## Rh3Ni in #221, (111)-oriented surface, film thickness 10.7 Å
LDA results
net magnetic moment: 0.39 μB per atom

## vanadium diselenide in #187
r2SCAN+SOC results
net magnetic moment: 0.33 μB per atom